DFT results

Within r²SCAN, a (101̄0)-oriented surface of CuAu₅ (space group #189) (8.5 Å thick layer) is found to have an average nearest-neighbor distance of 2.724 Å, a slab thickness between the outermost nuclei of 6.978 Å and a shortest interatomic distance d_min of 2.698 Å. The (100) surface of CaRhBi2 (space group P4/nmm) (6.8 Å film) was studied in r²SCAN, where its average nearest-neighbor distance equals 2.892 Å, its slab thickness between the outermost nuclei equals 4.851 Å and its shortest interatomic distance d_min equals 2.641 Å. Within HSE06, a (010)-oriented surface of LaRb₃Cl₆ (space group #12) (12.0 Å thick layer) is found to have an average nearest-neighbor distance of 2.918 Å, a slab thickness between the outermost nuclei of 11.51 Å and a shortest interatomic distance d_min of 2.702 Å. A (010)-oriented surface of HgBeS₂ (space group #31) (7.6 Å thick layer) was studied in HSE06, where its average nearest-neighbor distance equals 2.192 Å, its slab thickness between the outermost nuclei equals 5.694 Å and its shortest interatomic distance d_min equals 2.058 Å. An isolated sheet of Pb₂BaC₂O₆F₂ (space group #166) (2-layer-thick film) was studied in r2SCAN+rVV10, where its average nearest-neighbor distance equals 1.683 Å, its geometric thickness (center to center of the outermost atoms) equals 13.28 Å and its average spacing between neighboring layers equals 7.770 Å. Within r2SCAN+D3(BJ), an isolated sheet of ReW₂S₆ (space group #8) (1-layer slab) is found to have an average nearest-neighbor distance of 2.390 Å, a geometric thickness (center to center of the outermost atoms) of 3.095 Å, a unit-cell edge length a of 3.243 Å and a b of 16.47 Å. The (110) surface of TiNb2V (space group F-43m) (9.0 Å film) was studied in r²SCAN, where its average nearest-neighbor distance equals 2.692 Å, its slab thickness between the outermost nuclei equals 6.747 Å and its shortest interatomic distance d_min equals 2.647 Å. A (010)-oriented surface of double perovskite IrCeSr₂O₆ (5.8 Å thick layer) was studied in PBEsol, where its average nearest-neighbor distance equals 2.068 Å, its slab thickness between the outermost nuclei equals 5.022 Å and its shortest interatomic distance d_min equals 1.874 Å. A (010)-oriented surface of SnCdTlKTe₄ (space group #23) (8.4 Å thick layer) was studied in HSE06, where its average nearest-neighbor distance equals 2.954 Å, its slab thickness between the outermost nuclei equals 7.456 Å and its shortest interatomic distance d_min equals 2.741 Å. Within r²SCAN, a (110)-oriented surface of PtIr₄V₅ (space group #123) (7.7 Å thick layer) is found to have an average nearest-neighbor distance of 2.568 Å, a slab thickness between the outermost nuclei of 5.686 Å and a shortest interatomic distance d_min of 2.478 Å. A (110)-oriented surface of WVNbTa (space group #216) (4.5 Å thick layer) was studied in r²SCAN, where its average nearest-neighbor distance equals 2.596 Å, its slab thickness between the outermost nuclei equals 2.317 Å and its shortest interatomic distance d_min equals 2.584 Å. A (010)-oriented surface of MoCrY₂CSi₂ (space group #8) (3.7 Å thick layer) was studied in r²SCAN, where its average nearest-neighbor distance equals 2.170 Å, its slab thickness between the outermost nuclei equals 2.135 Å and its shortest interatomic distance d_min equals 1.857 Å. A (112̄0)-oriented surface of Cu₃Ag (space group #166) (4.0 Å thick layer) was studied in r²SCAN, where its average nearest-neighbor distance equals 2.461 Å, its slab thickness between the outermost nuclei equals 2.976 Å and its shortest interatomic distance d_min equals 2.328 Å. Within HSE06, a (112̄0)-oriented surface of Zn₃Cd₂S₂Se₃ (space group #160) (4.0 Å thick layer) is found to have an average nearest-neighbor distance of 2.366 Å, a slab thickness between the outermost nuclei of 2.801 Å and a shortest interatomic distance d_min of 2.256 Å. Within HSE06, a (010)-oriented surface of Cd₂CaCs₂S₄ (space group #12) (4.2 Å thick layer) is found to have an average nearest-neighbor distance of 2.647 Å, a slab thickness between the outermost nuclei of 2.360 Å and a shortest interatomic distance d_min of 2.378 Å. Within r²SCAN, the (100) surface of TiRhSi (space group Pnma) (6.2 Å film) is found to have an average nearest-neighbor distance of 2.382 Å, a slab thickness between the outermost nuclei of 5.429 Å and a shortest interatomic distance d_min of 2.328 Å.